Simulation summary

crystal; symmetry; system; method; remark; result
CuPt-type Ga2AsSb (11-20) surface; -; 8.5 Å slab; GGA-PBE; -; ionization potential 4.72 eV
MgZn3O4; Cm; -; GGA-PBE; -; shortest interatomic distance 1.980 Å
Mg2WMoO8; C2; -; r²SCAN; doubtful: it includes the strain energy of another functional's geometry; E_form -2.54 eV atom⁻¹
ZrRuV; P-62m; -; PW91; doubtful: it includes the strain energy of another functional's geometry; E_form -0.18 eV atom⁻¹
NbMoN2; P-6m2; neutral Mo vacancy, 36-atom cell, from the pure elements; SevenNet-0 (machine-learned potential); -; defect formation energy -0.33 eV
MnCoPdNi5; P4/mmm, tetragonal; -; GGA-PBEsol; -; V/N 11.3 Å³/atom
WSeTe; -; nanosheet; GGA-PBE; -; "computed largest energy gap near the Fermi level 1.363 eV; computed energy gap between occupied and unoccupied states 1.363 eV"
Si5PC2; Cm, monoclinic; far configuration; PET-OMAD-S (machine-learned potential); -; E_int of the pair (< 0 for attraction) -1.264 eV
SbI4; Imma; Pb substituting for Sb, 1 in 6; PBE+D3(BJ); -; "a 8.456 Å; cell length b 8.487 Å; c lattice constant 10.88 Å; average bond length at the dopant site (6 nearest neighbors) 3.210 Å; change in cell volume per atom 1.372 %"
Ge2ZrTiO6; I4mm; -; rSCAN; -; E_form -2.40 eV atom⁻¹
SrMg2Bi2; P-3m1, trigonal; substitutional tin on the bismuth site, Sn doping level: 16.7%; GGA-PBEsol; -; "a 4.772 Å; c lattice constant 7.904 Å; average bond length at the dopant site (4 nearest neighbors) 2.870 Å; change in cell volume per atom -0.639 %"
Mg4CdS5 (1 0 0) surface; I-4m2, tetragonal; 8.1 Å slab; GGA-PBEsol; -; CBM depth below vacuum 3.55 eV
RbLuOS; R3m, rhombohedral; -; r²SCAN; doubtful; hole eff. mass (directional harmonic avg.) 0.607 m_0
anatase IrO2 (1 1 0) surface; I41/amd, tetragonal; 5.5 Å slab; DFT-LDA; -; CBM depth below vacuum 5.65 eV
Ti4PdPtNi2Si4; Pm, monoclinic; -; DFT-LDA; -; average DOS within approximately ±0.4 eV of the Fermi level 0.514 states/eV per atom
InGaSeTe; P-6m2, hexagonal; -; PBE+D3(BJ); -; "a 4.051 Å; c lattice constant 16.71 Å"
NbWS2Se2; P-6m2, hexagonal; neutral niobium antisite on the tungsten site, 24-atom host supercell; GFN1-xTB (tight binding); -; average DOS within approximately ±0.4 eV of the Fermi level 0.768 states/eV per atom
Chevrel-phase BaMo6S8; -; neutral molybdenum vacancy, 30-atom host supercell; r²SCAN; -; "average outward breathing displacement of the defect's nearest neighbours -0.014 Å; largest displacement of a host atom 0.152 Å"
InGaSe2; R3m, rhombohedral; substitutional phosphorus on the selenium site (next to 3 In), 1-in-14 replacement; PBE+D3(BJ); -; ΔE_sub 1.59 eV
CuCl; -; thin (110)-oriented layer, ca. 9 Å thick; HSE; -; computed VBM–CBM gap 2.75 eV
Pb5SSe2Te2; R3m; (11-20) surface, 8.8 Å film; PW91; doubtful: it includes the strain energy of another functional's geometry; surface energy 0.31 J/m^2
CoNiCu2Al6; P3m1; -; DFT-LDA; doubtful: it includes the strain energy of another functional's geometry; E_form -0.45 eV atom⁻¹
Si2CGe; P-4m2; neutral F interstitial, 32-atom cell; GGA-PBE; -; average DOS within approximately ±0.4 eV of the Fermi level 0.183 states/eV per atom
NiCu3Al4; Pmmm, orthorhombic; neutral copper vacancy (14-fold site), pure-element reservoirs, 32-atom supercell; GGA-PBEsol; -; defect formation energy 0.29 eV